Computed values

alpha-quartz SiO2 in P3221, Al-C pair (AlSi–CO), charge +1; r2SCAN (remark: such values missed their lab check); initial-state Si 2p binding-energy shift from the perfect crystal (one atom 3.4 Å from the defect's centre, the lower in value of 2 sorts there) 0.32 eV; initial-state Si 2p binding-energy shift from the perfect crystal (one atom 3.4 Å from the defect's centre, the higher in value of 2 sorts there) 1.46 eV; initial-state O 1s binding-energy shift from the perfect crystal (one atom 3.4 Å from the defect's centre) 1.00 eV; initial-state O 1s binding-energy shift from the perfect crystal (one atom 3.6 Å from the defect's centre) 1.19 eV; initial-state O 1s binding-energy shift from the perfect crystal (one atom 3.8 Å from the defect's centre) 0.98 eV; initial-state O 1s binding-energy shift from the perfect crystal (one atom 3.9 Å from the defect's centre) 1.01 eV
diamond cubic Si in Fd-3m, substitutional Al (AlSi), charge -1; r2SCAN (remark: such values missed their lab check; one k-point can split like atoms by about 0.3 eV; the frozen core may make Si's shifts 10 to 20% too large); initial-state Si 2p binding-energy shift from the perfect crystal (mean over 4 atoms 2.4 Å from the defect's centre) -0.85 eV; initial-state Si 2p binding-energy shift from the perfect crystal (mean over 11 atoms 3.9 Å from the defect's centre) -0.33 eV